Computed values

1. BiAcLi (space group P-6m2, No. 187): r2SCAN+rVV10 magnetization M 0.31 μB per atom
2. InZnCa (space group Pnma, No. 62): DFT-r2SCAN magnetization M 0.00 μB per atom